Computed values

We ran r2SCAN on NaScF4 (P4/nbm) and found that its magnetization M is 0.00 μ_B/atom.